Computed values

Formula, Symmetry, System, Functional, Result
orthorhombic Pt-Pd-Ni compound PtPd5Ni6, Pmm2, -, PBEsol, calculated density 11.75 g/cc; average nearest-neighbor distance 2.546 Å; lattice parameter a 2.657 Å; unit cell dimension b 4.288 Å; lattice parameter c 13.38 Å; avg. NN distance at the Pt site (12 neighbors) 2.594 Å
orthorhombic Ba-Zn-Ga-In compound Ba6Zn2GaIn3, Immm, -, r2SCAN, calculated density 5.165 g/cc; average nearest-neighbor distance 3.613 Å; avg. NN distance at the Ga site (8 neighbors) 3.626 Å
monoclinic MnGeTe4, C2/m, -, r2SCAN+rVV10, calculated density 6.639 g/cc; average nearest-neighbor distance 2.732 Å; lattice parameter a 13.45 Å; unit cell dimension b 3.960 Å; lattice parameter c 6.977 Å; angle between the a and c axes of the conventional cell 120.8 deg
tetragonal Zr-Ta-Fe compound ZrTa2Fe3, P4/mmm, AFM stacking of FM (100) layers, PBEsol, calculated density 11.89 g/cc; average nearest-neighbor distance 2.620 Å